* CH$_3$CH(CH$_3$)CHC(CH$_3$)CH$_3$/Ru(10$\bar{1}$1): RPBE//rev-vdW-DF2 (remark: the same calculation in rev-vdW-DF2 missed its lab check) E$_{ad}$ (negative = bound) 0.37 eV, formation energy w.r.t. CH$_4$(g) + H$_2$(g) 6.35 eV
* F$_2$(ads) on a-SiO$_2$, OH site density 4.1 /nm², not dissociated, surface concentration 0.69E14 cm-2: r2SCAN+rVV10 (remark: this method missed its lab check; one small patch, and a learned potential made the glass; the surface is metastable, as it has a lower form; at best metastable, as a reacted form is lower in r2SCAN+rVV10) energy of adsorption, negative when adsorption is favorable -0.33 eV
* MeOH adsorbed on Si(100)-(2×1), with one NH2 and one H on each dimer, and every NH2 on the same side of the row, coverage 0.85 per nm², intact: HSE06-D3//r2SCAN+rVV10 (remark: not checked against measurements) energy of adsorption, negative when adsorption is favorable -0.59 eV
* WCl6 adsorbed on bare α-Al2O3(0001), coverage 0.73 per nm², intact: rev-vdW-DF2//r2SCAN+rVV10 (remark: not checked against measurements; at best metastable, as a reacted form is lower in r2SCAN+rVV10) energy of adsorption, negative when adsorption is favorable -0.91 eV
* dicobalt hexacarbonyl tert-butylacetylene adsorbed on 4H-SiC(0001), with one H on each top Si atom, not dissociated, surface concentration 0.64E14 cm-2: rev-vdW-DF2//r2SCAN+rVV10 (remark: not checked against measurements) energy of adsorption, negative when adsorption is favorable -0.58 eV
* SiH$_2$F$_2$/Mo(111): RPBE//rev-vdW-DF2 (remark: the same calculation in rev-vdW-DF2 missed its lab check; some starts fell apart, so it may be short-lived) E$_{ad}$ (negative = bound) -0.85 eV, formation energy taking HF(g), SiH$_4$(g) and H$_2$(g) as reference states -3.07 eV
* cyclo-C(CH$_3$)CH$_2$CH$_2$CH$_2$CH adsorption structure on Ir(211): r2SCAN+rVV10//rev-vdW-DF2 (remark: the same calculation in rev-vdW-DF2 missed its lab check) E$_{ad}$ (negative = bound) -2.64 eV, formation energy w.r.t. CH$_4$(g) + H$_2$(g) 3.30 eV
* Sn(NMe2)4 adsorbed on β-Si3N4(0001) with 6.0 NH2 and 6.0 NH per nm², not dissociated, surface concentration 0.67E14 cm-2: rev-vdW-DF2//r2SCAN+rVV10 (remark: not checked against measurements) energy of adsorption, negative when adsorption is favorable -0.79 eV
* MeOH adsorbed on fluorinated monoclinic HfO2(-111), with 18.3 F per nm², not dissociated, surface concentration 0.76E14 cm-2: HSE06-D3//r2SCAN+rVV10 (remark: not checked against measurements; the surface is metastable, as it has a lower form; a bond of the surface opens) energy of adsorption, negative when adsorption is favorable -1.30 eV